sapphire (Al2O3), Hf_{Al}-V_{Al} pair, charge -3, spin 1/2, about C1 symmetry, nucleus: O with 3 Al at 1.81 to 1.93 Å and 1 Hf at 2.15 Å, 2.15 Å from the atom with the most spin by r2SCAN on HSE06 geometries (remark: in a test radical the isotropic part was over 25% off the all-electron value) → isotropic ¹⁷O hyperfine constant A_iso -2.26 MHz, ¹⁷O dipolar hyperfine coupling T (A∥ = a_iso + 2T) -3.94 MHz
monoclinic HfO2 (P21/c), Si on Hf's site next to Si on Hf's site, charge +1, spin 1/2, about C1 symmetry, nucleus: O with 3 Hf at 2.06 to 2.18 Å, 2.56 Å from the atom with the most spin by r2SCAN on HSE06 geometries (remark: in a test radical the isotropic part was over 25% off the all-electron value) → isotropic ¹⁷O hyperfine constant A_iso -6.03 MHz, ¹⁷O dipolar hyperfine coupling T (A∥ = a_iso + 2T) -2.88 MHz
O1 Zn1, point defect Pd_{Zn}, charge -1, spin 1/2, about Cs symmetry, nucleus: O with 3 Zn at 1.93 Å and 1 Pd at 2.31 Å, 2.31 Å from the atom with the most spin by r2SCAN on HSE06 geometries (remark: in a test radical the isotropic part was over 25% off the all-electron value) → isotropic ¹⁷O hyperfine constant A_iso -58.5 MHz, ¹⁷O dipolar hyperfine coupling T (A∥ = a_iso + 2T) -14.0 MHz
Mg1 O1, Ga_{Mg}-Ga_{Mg} pair, charge +1, spin 1/2, about C2v symmetry, nucleus: O with 1 Ga at 2.04 Å and 5 Mg at 2.11 to 2.19 Å, 4.74 Å from the atom with the most spin, mean of 2 alike by DD-PBE0 on HSE06 geometries (remark: this charge is never the stable one) → isotropic ¹⁷O hyperfine constant A_iso -8.58 MHz, ¹⁷O dipolar hyperfine coupling T (A∥ = a_iso + 2T) -0.47 MHz, ¹⁷O nuclear quadrupole coupling e²Qq/h -2.47 MHz, spin density integrated over the atom's Voronoi cell 0.003 electrons
HfZrO4 (Pc), Sr on Hf's site next to interstitial H, polar orthorhombic phase, Hf and Zr in alternate (001) planes, charge 0, spin 1/2, about C1 symmetry, nucleus: O with 2 Hf at 2.04 to 2.14 Å and 1 Zr at 2.17 Å, 4.56 Å from the atom with the most spin by r2SCAN on HSE06 geometries (remark: this charge is never the stable one; in a test radical the isotropic part was over 25% off the all-electron value) → isotropic ¹⁷O hyperfine constant A_iso -4.55 MHz, ¹⁷O dipolar hyperfine coupling T (A∥ = a_iso + 2T) -4.45 MHz
baddeleyite (ZrO2), Hf_{Zr}-Ta_{Zr} pair, charge 0, spin 1/2, about C1 symmetry, nucleus: O with 1 Ta at 2.01 Å and 2 Zr at 2.10 to 2.16 Å, 2.01 Å from the atom with the most spin by PBEsol on HSE06 geometries → isotropic ¹⁷O hyperfine constant A_iso 3.39 MHz, ¹⁷O dipolar hyperfine coupling T (A∥ = a_iso + 2T) -1.98 MHz, ¹⁷O nuclear quadrupole coupling e²Qq/h -1.37 MHz, spin density integrated over the atom's Voronoi cell 0.022 electrons
α-quartz SiO2 (P3221), S on O's site next to a vacancy of Si, charge -1, spin 1/2, about C1 symmetry, nucleus: O with 2 Si at 1.60 to 1.83 Å, 2.77 Å from the atom with the most spin by r2SCAN on HSE06 geometries (remark: this charge is never the stable one; in a test radical the isotropic part was over 25% off the all-electron value) → isotropic ¹⁷O hyperfine constant A_iso -4.74 MHz, ¹⁷O dipolar hyperfine coupling T (A∥ = a_iso + 2T) -2.38 MHz
hafnon (HfSiO4), N_{O}-Si_{Hf} pair, charge -2, spin 1/2, about C1 symmetry, nucleus: O with 2 Si at 1.64 to 1.77 Å and 1 Hf at 2.31 Å, 1.77 Å from the atom with the most spin by PBEsol on HSE06 geometries → isotropic ¹⁷O hyperfine constant A_iso -83.4 MHz, ¹⁷O dipolar hyperfine coupling T (A∥ = a_iso + 2T) -7.03 MHz, ¹⁷O nuclear quadrupole coupling e²Qq/h -4.26 MHz, spin density integrated over the atom's Voronoi cell 0.052 electrons